With DFT (r2SCAN), we obtain for cubic MnInCr4S8 (manganese indium chromium sulfide) [F-43m] an incompressibility of 83 GPa. Calculations on triclinic C28H29NO5 [P1] with r2SCAN+rVV10 yield a CBM effective mass of 14.00 m0. With DFT (r2SCAN), we obtain for cubic Laves phase LaAl2 [Fd-3m] a reflectance (λ = 450 nm) of 59 %, a reflectance (λ = 550 nm) of 63 %, a reflectance (λ = 633 nm) of 57 % and a reflectance (λ = 650 nm) of 58 %. Calculations on monoclinic Ca2CrHfO6 (calcium chromium hafnium oxide) [P21/c] with r2SCAN+U yield a Curie temp. of 37 K, a magnetic transition temperature from mean-field theory (MFT) of 52 K, a Weiss temperature θW of 52 K, a spin wave (SW) bandwidth WSW of 34 meV, a stiffness constant D in the magnon dispersion E = Dq² of 51 meV Å² and an exchange stiffness parameter of 0.36 pJ/m. With r2SCAN+U shifted to the HSE06 gap, we obtain for monoclinic Sr2GaWO6 (strontium gallium tungsten oxide) [P21/c] a long-wavelength refractive index of 2.17, a high-frequency relative permittivity of 4.69, a n at 589 nm of 1.73, a double refraction at long wavelengths of 0.010, a birefringence value (Δn) at λ = 589 nm of 0.381 and an energy at which direct absorption first reaches 1 per micrometre of 1.76 eV. Calculations on rhombohedral Ni-Pt-In compound NiPt2In4 [R-3m] with DFT (r2SCAN) yield an unscreened plasma energy of the conduction electrons of 5.96 eV, a lowest bare plasma energy over all polarisations of 5.59 eV, a lowest volume plasmon energy Ep of 11.86 eV, a plasmonic quality factor −ε1/ε2 at 633 nm of 0.63, an opaque-surface solar absorptance α_sol of 30 % and a visible light transmittance of a 10 nm film of 28 %. With DFT (r2SCAN), we obtain for HfZrRhZn [P4mm] a Hf–Rh nearest-neighbor distance of 2.77 Å, a Hf–Zn nearest-neighbor distance of 2.85 Å and a Zr–Rh nearest-neighbor distance of 2.88 Å. Calculations on orthorhombic W-Mo-Cr compound WMo2Cr3 [Cmmm] with DFT (r2SCAN) yield a W spin moment magnitude (with SOC) of 0.27 Bohr magnetons, a Mo spin moment magnitude (with SOC) of 0.37 Bohr magnetons, a Cr spin moment magnitude (with SOC) of 0.60 Bohr magnetons and a total spin moment M_spin with spin–orbit coupling (SOC) of 0.57 μB per formula unit. With DFT (r2SCAN), we obtain for monoclinic Na3PrPm2S6 (sodium praseodymium promethium sulfide) [C2/m] a Pm–S nearest-neighbor distance of 2.83 Å, a Pr–S nearest-neighbor distance of 2.86 Å and a Na–S nearest-neighbor distance of 2.93 Å. Calculations on FrVN2 [Fd-3m] with DFT (r2SCAN) yield an enthalpy of formation of -0.89 eV per atom. With DFT (r2SCAN), we obtain for monoclinic EuNiGe (europium nickel germanide) [P21/c] an electric field gradient (EFG) Vzz at europium nuclei of -3.34 ×10²¹ V/m², a Eu quadrupolar asymmetry parameter ηQ of 0.16, a modulus of the europium nuclear quadrupole coupling e²Qq/h of 73.0 MHz, a highest nuclear quadrupole resonance frequency of europium of 21.8 MHz, an electric field gradient (EFG) Vzz at nickel nuclei of 2.59 ×10²¹ V/m² and a Ni quadrupolar asymmetry parameter ηQ of 0.95. With DFT (r2SCAN), we obtain for NbRh5Si [P4/mmm] a 4d orbital population per Nb atom (occupied states) of 4.0, a mean energy of the filled niobium 4d states measured from the Fermi level of -2.98 eV, a 4d orbital population per Rh atom (occupied states) of 8.2, a mean energy of the filled rhodium 4d states measured from the Fermi level of -2.80 eV, a 3p orbital population per Si atom (occupied states) of 2.7 and a mean energy of the filled silicon 3p states measured from the Fermi level of -4.11 eV. Calculations on monoclinic C13H12ClN3O4 [C2/c] with r2SCAN+rVV10 shifted to the HSE06 gap yield a long-wavelength refractive index of 2.02, a high-frequency relative permittivity of 4.09, a n at 589 nm of 2.33, a double refraction at long wavelengths of 0.984, a birefringence value (Δn) at λ = 589 nm of 1.611 and an energy at which direct absorption first reaches 1 per micrometre of 2.73 eV. Calculations on monoclinic Cu3SnBr2F6 [C2/m] with r2SCAN+U yield a 3d orbital population per Cu atom (occupied states) of 9.6, a mean energy of the filled copper 3d states measured from the Fermi level of -2.64 eV, a 5s orbital population per Sn atom (occupied states) of 0.5, a mean energy of the filled tin 5s states measured from the Fermi level of -9.24 eV, a 5p orbital population per Sn atom (occupied states) of 0.6 and a mean energy of the filled tin 5p states measured from the Fermi level of -6.65 eV. With r2SCAN+rVV10, we obtain for KLi2VS4 [Ama2] a hole effective mass along [010] of 1.2 m0, a hole effective mass along a of 1.3 m0 and a mh* along c of 1.8 m0. With DFT (r2SCAN), we obtain for tetragonal RuTaO4 (ruthenium tantalum oxide) [I41md] an ε2 at 0.5 eV excluding the intraband (Drude) term of 9.9, an ε2 at 0.75 eV excluding the intraband (Drude) term of 8.1, an ε2 at 1 eV excluding the intraband (Drude) term of 10, an ε2 at 1.25 eV excluding the intraband (Drude) term of 4.6, an ε2 at 1.5 eV excluding the intraband (Drude) term of 1.3 and an ε2 at 2 eV excluding the intraband (Drude) term of 0.66.